Simulation summary

* orthorhombic Na2YS2F (space group Cmmm), with the lattice vectors of Na2YSe2F: HSE06@PBE theoretical band gap 2.66 eV
* monoclinic Zr2CoCu (space group Pm): GGA-PBEsol theoretical band gap 0.00 eV